- CdSe (space group F-43m), in tension along [100], other stresses relaxed: r²SCAN (remark: past the first instability in r2SCAN) shortest Cd-Se distance (among the unstrained crystal's neighbours, at the highest stress) 2.94 Å, longest Cd-Se distance (among the unstrained crystal's neighbours, at the highest stress) 2.94 Å